DFT results

[RPBE//rev-vdW-DF2] elementary step Al(CH3)* → Al* + CH3* on the (111) surface of molybdenum: activation barrier relative to the adsorbed reactant = 0.20 eV
[ωB97M-V//ωB97X-D3(BJ)] gas-phase dissociation GeMe(OMe)⁺ → Ge(OMe) + CH3⁺ (remark: not checked against measurements): ΔE_diss(0 K) = 4.29 eV
[r2SCAN-D4//ωB97X-D3(BJ)] gas-phase abstraction Ti(N(CH3)2)4 + H → Ti(CH3NCH2)(N(CH3)2)3 + H2 (remark: the same calculation in ωB97M-V missed its lab check on activation energies): doublet TS enthalpy relative to isolated reactants (T = 298 K) = -22.8 kJ/mol
[r²SCAN] the Σ57 (774)[1-10] symmetric tilt grain boundary in bcc W (remark: not checked against measurements): work of separation, W_sep = 4.86 J/m²